Compound, Space group, Case, Functional, Remark, Electron band mass [m0], experiment
alpha-HgI2, P4_2/nmc, -, r²SCAN+D3(BJ), -, 0.21, "HgI2 (phase not stated): electron mass 0.39 m_e (along c, polaron mass, at 5 K or lower, cyclotron resonance)"
Cd4ZnHgTe6, Pm, -, PBEsol+D3, -, 0.05, -
ordered Si1.5Ge1.5N4, C2, -, PBE, -, 0.37, -
Al3AsGa3P5, Cm, -, PBEsol, doubtful, 0.35, -
GeHfO8SiZr, I-4, -, PBE, -, 1.61, -
BiGe2Sb3Te8, Pm, -, rev-vdW-DF2, doubtful: the gap is so narrow that the bands may be inverted, 0.12, -
InS, C2/m, -, LDA, -, 0.26, "InS (orthorhombic, Pnnm): electron mass 0.4 m_e"
CuK2Na3Sb2, R3m, -, PBEsol, -, 0.16, -
ordered W0.5Mo0.5Se2, C2/m, "isolated sheet, 2 layers", PBE+D3(BJ), doubtful, 1.09, -
PbSe, -, sheet, WC, -, 0.12, -
ordered GaSe0.5S0.5, P3m1, "isolated sheet, 2 layers", r²SCAN+D3(BJ), -, 0.44, -
BiSbTe3, C2/m, "isolated sheet, 2 layers", PBE+D3(BJ), -, 0.09, -
6R-I2Pb, -, "isolated sheet, 1 layer", LDA, -, 0.25, -
B2CSe, R3m, "isolated sheet, 3 layers", rev-vdW-DF2, doubtful: the gap is so narrow that the bands may be inverted, 1.00, -
GaIn2N6Sc3, R3, -, PBEsol, -, 0.20, -
H4Li2Pd, I4/mmm, -, PBE, -, 0.35, -
ScGeBiTe4, R3m, -, r2SCAN, -, 0.36, -
GaInO8Sc2Zn2, Cm, -, LDA, -, 0.26, -
Sr3ZrHf2O9, Cmmm, -, PW91, -, 0.49, -
GeSb2Se4, R3m, -, rev-vdW-DF2, doubtful: the gap is so narrow that the bands may be inverted, 0.16, -
N8Si3Zr3, Pm, -, PBEsol, doubtful, 0.89, -
Ga3Al5Sb7As, P1, -, TPSS, -, 0.05, -
C6GePb3Si2, P31m, -, PBE, -, 0.10, -
ordered InSe0.5S0.5, R3m, "isolated sheet, 4 layers", r²SCAN+D3(BJ), -, 0.19, -
Al3InN6Sc2, P31m, -, PBE, -, 0.34, -
InGaAl6P6As2, Cm, -, PBEsol, doubtful, 0.33, -
LiNbO3, C2/m, -, r2SCAN, doubtful, 1.42, -
Cd2MgTe3, Cm, -, PBE+D3(BJ), -, 0.09, -
F9Sc2Y, P-3m1, -, LDA (VWN), doubtful, 1.97, -
2H-Te2W, P6_3/mmc, "isolated sheet, 2 layers", rev-vdW-DF2, doubtful, 0.46, -
GaO6Y3, R3, -, PBEsol, -, 0.44, -
BiO6Pb2S6Sb3, P1, -, LAK, doubtful, 0.84, -